r²SCAN+rVV10 run on tetragonal (P42/nmc) HfO2 with Al on 12.5% of the cation sites and compensating vacancies on 3.12% of the O sites, with the dopants filling adjacent cation planes in turn, normal to the polar phase's b axis, stress-free, Hf28Al4O62 cell finished: volume per cation site = 32.22 Å³